First-principles data

Task: estimate the r2SCAN and HSE06 result for BaVS3 [Cc].
Answer: static dielectric constant 15.7

Q: What does r2SCAN with spin–orbit coupling give for electrons in 4H-SiC [P63mc]?
A: The Seebeck coefficient at 300 K (doping 1e+18 per cm³) is -459 μV/K, the Seebeck coefficient at 300 K (doping 1e+19 per cm³) is -266 μV/K, the Seebeck coefficient at 300 K (doping 1e+20 per cm³) is -107 μV/K and the Seebeck coefficient at 300 K (doping 1e+21 per cm³) is -43 μV/K.

Task: estimate the HSE06 with spin–orbit coupling result for antiperovskite Sr3SbN [Pm-3m].
Answer: undoped carriers of each sign (600 K) 6.3e+15 per cm³ and undoped carriers of each sign (900 K) 2.1e+17 per cm³

Task: estimate the r2SCAN with spin–orbit coupling result for conduction electrons in Ba2CaC6O6N6 [R-3].
Answer: highest power factor over relaxation time (300 K) 17 ×10¹⁰ W/(m K² s), highest power factor over relaxation time (600 K) 21 ×10¹⁰ W/(m K² s) and highest power factor over relaxation time (900 K) 21 ×10¹⁰ W/(m K² s)

Task: estimate the r2SCAN+U result for FeAl(BO3)2 [R-3] (at 600 K).
Answer: frequency below which heat is carried (50%) 141 cm-1 and frequency below which heat is carried (90%) 361 cm-1

Task: estimate the r2SCAN+U result for NiGa2GeO6 [C2/c] (at 600 K).
Answer: lattice thermal conductivity within one 100 nm grain (a) 4.6 W/(m K), lattice thermal conductivity within one 100 nm grain (b) 5.4 W/(m K) and lattice thermal conductivity within one 100 nm grain (c) 7.3 W/(m K)

Task: estimate the r²SCAN result for FeWN2 [P63/mmc].
Answer: formation energy -0.40 eV per atom

Task: estimate the r²SCAN result for AlCrS3 [Pnma] (T = 600 K).
Answer: median speed (heat carriers along the worst direction) 2.4 km/s and median lifetime (heat carriers along the worst direction) 38 ps

Q: What does r²SCAN give for Ca(OH)Cl [P63mc]?
A: The rms displacement at 298 K (Cl, c) is 0.112 Å and the rms displacement at 298 K (Cl, perpendicular to c) is 0.121 Å.

Task: estimate the HSE06 with spin–orbit coupling result for conduction electrons in chalcopyrite MgSiP2.
Answer: Seebeck coefficient at 600 K (doping 1e+18 per cm³) -448 μV/K, Seebeck coefficient at 600 K (doping 1e+19 per cm³) -255 μV/K and Seebeck coefficient at 600 K (doping 1e+20 per cm³) -101 μV/K

Q: What does HSE give for AuScO3 [Cmmm]?
A: The electronic permittivity is 5.24, the refractive index is 2.29, the birefringence is 0.322, the reflectance below the gap is 0.154 and the electronic polarisability is 8.99 Å³ per formula unit.

Task: estimate the r2SCAN+U result for LaBi3Cr4O12 [Pm] (remark: has imaginary modes).
Answer: most imaginary phonon frequency -19 cm-1 and highest phonon frequency 688 cm-1